## monoclinic Ag₂V₂TiS₆ [No. 12]
BLYP results
theoretical band gap: 0.00 eV

## orthorhombic La₂NiGaSi₂ [No. 44], (010)-oriented surface, 4.2 Å film
hybrid DFT (HSE06) results
D(E) averaged from about 0.2 eV below to about 0.2 eV above E_F: 0.390 states/eV per atom